| crystal | system | method | remark | shortest adsorbate-surface Mo-Mo bond length [Å] | nearest-neighbour Br_ads–Mo_surf distance [Å] | maximum Mo–Br bond distance in the adsorbate [Å] |
|---|---|---|---|---|---|---|
| MoBr4 adsorbed on Mo(110) already carrying 3.6 C2H5 adsorbates per square nanometre | 1.12 nm² surface supercell | rev-vdW-DF2 | an adsorbed state may be short-lived | 2.54 | 2.69 | 2.76 |